{"formula": "As3 Sc1 Se4 Te2", "sg": "Cm, no. 8", "xc": "mTASK", "mean electron mass [electron masses]": 0.31}
{"formula": "MoNbCSn", "sg": "P-3m1", "xc": "rev-vdW-DF2", "remark": "doubtful: it includes the strain energy of another functional's geometry", "energy of formation [eV per atom]": -0.17}